At the r2SCAN+D3(BJ) level, phosphorus at the sulfur position (PS) in trigonal Sn₃S₂Se₄ (P3̄m1) (1 in 8) shows an a-axis length of 3.792 angstrom, a lattice parameter c of 18.13 angstrom, a mean distance between the dopant and its 3 nearest neighbours of 2.590 angstrom and a ΔV/V (per-atom volumes) of -0.780 %.

At the SG4 level, tetragonal Mg₃Au₁₂In (P4/mmm) shows a DOS within ~0.4 eV of E_F of 0.330 states/eV per atom.

At the PET-OMat-S (machine-learned potential) level, the monoclinic Ta₆Ru₅Rh(100) surface (C2/m) (6.2 Å film) shows a γ_surf of 2.76 J/m2.

At the r²SCAN level, TiCu5 (F-43m) shows a Poisson's ratio (Voigt–Reuss–Hill average) of 0.311, a longitudinal wave speed c_L in a polycrystal of 5.547 km s⁻¹, a transverse acoustic velocity v_T in polycrystalline form of 2.905 km s⁻¹ and a Debye characteristic temperature from elastic data of 417.0 K.

According to rSCAN, monoclinic Li₄Sr₃Si₂N₆ (C2/m) has a calculated largest E_g near the Fermi energy of 2.544 eV and a calculated gap between the highest occupied and lowest unoccupied levels of 2.544 eV.

According to PBEsol, Cu2HgGeTeS3 (Cm) has a volume per atom of 21.5 Å^3/atom.

According to r²SCAN, tetragonal MgGa₂GeN₄ (I4̄2m) has a CBM effective mass of 0.21 m_0.

According to HSE06, the (100) surface of BaSe2S (P-421m) (14.1 Å film) has an E_vac − E_CBM of 3.65 eV.